DFT results

a rearranged form of bare monoclinic HfO2(001), after replacing 8.5 O per nm² by S (1.05 nm² slab cell) was studied in RPBE//r²SCAN+rVV10 (remark: a rebuilt layer, which a real surface needn't reach), where its surface-modification-induced change in vacuum level relative to the electrostatic potential at the slab center equals 0.91 eV.

Within r²SCAN+rVV10, a rearranged form of bare β-Si3N4(0001), after replacing 2 N by 3 O at 2.7 places per nm² (1.50 nm² slab cell) (remark: a rebuilt layer, which a real surface needn't reach) is found to have a surface-modification-induced change in vacuum level relative to the electrostatic potential at the slab center of 0.21 eV.

Si(111), H-capped at every top Si atom, with Cl in place of 7.8 H per nm² (1.15 nm² slab cell) was studied in rev-vdW-DF2//r²SCAN+rVV10 (remark: r2SCAN+rVV10 missed its lab check on level shifts), where its surface-modification-induced change in vacuum level relative to the electrostatic potential at the slab center equals 1.04 eV.